r2SCAN+D3(BJ) predicts that HfPtSe3Te [Pm] has a mean interatomic distance between platinum and its 6 nearest neighbouring atoms of 2.599 Å.
GGA-PBEsol gives Zr4IrPtNi2Ge8 [Cm] a mean interatomic distance between platinum and its 6 nearest neighbouring atoms of 2.526 Å and a mean interatomic distance between iridium and its 6 nearest neighbouring atoms of 2.492 Å.